First-principles data

| Compound | Functional | Remark | Minimum energy thermochemically required for the reaction at 0 K [eV] |
|---|---|---|---|
| electron-induced heterolytic cleavage V(O)H3 → V(O)H2⁺ + H⁻ with isomerization of the cation in the gas phase | r2SCAN-D4//ωB97X-D3(BJ) | not checked against measurements | 9.26 |